[RPA+rSE@PBEsol//r2SCAN+rVV10] AlMe3 adsorbed on dried amorphous SiO2, with strained, exposed Si and 1.4 free OH per nm², coverage 0.69 per nm², intact (remark: not checked against measurements; partly dissociated, with a bond stretched by over 18%; one small patch, and a learned potential made the glass; counts from the monomer, though the vapour can be largely dimers; the surface is metastable, as it has a lower form; at best metastable, as a reacted form is lower in r2SCAN+rVV10): adsorption energy (negative if bound) = -1.45 eV
[RPBE-D3//r2SCAN+rVV10] H2Se on Si(100)(2×1) with a single OH and a single H on each dimer, the OH groups aligned on one side of the row, coverage 0.85 per nm², intact (remark: not checked against measurements): adsorption energy (negative if bound) = -0.38 eV